Computed values

With r2SCAN+rVV10, we obtain for OsRuNaKO₆ (No. 148) a site magnetic moment (max.) of 1.28 μ_B and a magnetization of 0.00 T.

With HSE06, we obtain for AgBi2Cu3O7 (P2/m) (remark: the magnetic order is undecided) a site magnetic moment (max.) of 0.69 μ_B, a magnetization of 0.04 T and an energy change from FM to the most stable non-FM ordering of 0.0 meV per magnetic atom.

With r²SCAN, we obtain for Ba2BiZnO6 (Fm-3m) a site magnetic moment (max.) of 0.15 μ_B, a magnetization of 0.08 T, an absolute spin polarisation at the Fermi level of 78 % and an energy change from FM to the most stable non-FM ordering of 15 meV per magnetic atom.

With r²SCAN, we obtain for TmCoH3 (Cmcm) (remark: 4f moments left out) a site magnetic moment (max.) of 1.01 μ_B, a magnetization of 0.00 T and an energy change from FM to the most stable non-FM ordering of -115 meV per magnetic atom.

With r²SCAN, we obtain for AgCs₃ (No. 63) (remark: the magnetic order is undecided) a site magnetic moment (max.) of 0.05 μ_B, a magnetization of 0.01 T and an absolute spin polarisation at the Fermi level of 1 %.

With r²SCAN, we obtain for Pd₅Fe₄ (No. 139) a site magnetic moment (max.) of 3.29 μ_B, a magnetization of 1.34 T, an absolute spin polarisation at the Fermi level of 72 % and an energy change from FM to the most stable non-FM ordering of 32 meV per magnetic atom.

With r2SCAN+U, we obtain for Mn2TiO6 (P42/mnm) a site magnetic moment (max.) of 2.53 μ_B, a magnetization of 0.00 T and an energy change from FM to the most stable non-FM ordering of -14 meV per magnetic atom.

With r²SCAN, we obtain for CsCo2P2 (I4/mmm) (remark: the magnetic order is undecided) a site magnetic moment (max.) of 0.30 μ_B, a magnetization of 0.00 T, an absolute spin polarisation at the Fermi level of 0.00 % and an energy change from FM to the most stable non-FM ordering of -1 meV per magnetic atom.

Calculations on Y₃CH (No. 12) with r²SCAN (remark: the magnetic order is undecided) yield a site magnetic moment (max.) of 0.12 μ_B, a magnetization of 0.14 T and an absolute spin polarisation at the Fermi level of 3 %.

Calculations on NpK₆B₄₈ (No. 221) with r²SCAN (remark: the magnetic order is undecided) yield a site magnetic moment (max.) of 3.59 μ_B, a magnetization of 0.07 T and an absolute spin polarisation at the Fermi level of 15 %.

With r²SCAN, we obtain for Ga₇Fe₁₆Hf₆ (No. 139) (remark: the magnetic order is undecided) a site magnetic moment (max.) of 2.74 μ_B, a magnetization of 0.00 T, an absolute spin polarisation at the Fermi level of 0.00 % and an energy change from FM to the most stable non-FM ordering of -2 meV per magnetic atom.

With r²SCAN, we obtain for Ir₂Ba (No. 227) a site magnetic moment (max.) of 0.28 μ_B, a magnetization of 0.10 T, an absolute spin polarisation at the Fermi level of 4 % and an energy change from FM to the most stable non-FM ordering of 6.4 meV per magnetic atom.

With r²SCAN, we obtain for BiSr₂O (No. 129) a site magnetic moment (max.) of 0.42 μ_B, a magnetization of 0.00 T, an absolute spin polarisation at the Fermi level of 0.00 % and an energy change from FM to the most stable non-FM ordering of -6 meV per magnetic atom.

Calculations on NiMnB₂O₆ (No. 148) with r2SCAN+U yield a site magnetic moment (max.) of 2.60 μ_B, a magnetization of 0.14 T and an energy change from FM to the most stable non-FM ordering of -3 meV per magnetic atom.

Calculations on VTa₂O₆ (No. 136) with r2SCAN+U+rVV10 yield a site magnetic moment (max.) of 2.13 μ_B, a magnetization of 0.00 T and an energy change from FM to the most stable non-FM ordering of -10 meV per magnetic atom.

With r²SCAN, we obtain for GaYPr₆ (No. 123) (remark: 4f moments left out) a site magnetic moment (max.) of 0.16 μ_B, a magnetization of 0.00 T, an absolute spin polarisation at the Fermi level of 0.00 % and an energy change from FM to the most stable non-FM ordering of -37 meV per magnetic atom.